At the r2SCAN level, Ag substituting for Mg in MgTa2O6 [P42/mnm] (1 in 4) shows an energy of substitution of 6.97 eV.
At the PBEsol level, fluorine substituting for sulfur (3-fold site) in a sheet of Sc2S3 (scandium sulfide) (1/21 substitution) shows an energy of substitution of -2.25 eV.